DFT results

According to rev-vdW-DF2, CH2OH on the (111) surface of rhodium precovered with 3.0 CH2CHCH2 species per nm² (in-plane cell area 1.01 nm²) has a shortest bond from adsorbate C to surface Rh of 2.06 Å, a shortest bond from adsorbate O to surface Rh of 2.27 Å, a C-H bond length within the adsorbate of 1.10 Å, a C-O bond length within the adsorbate of 1.46 Å and a O-H bond length within the adsorbate of 0.98 Å.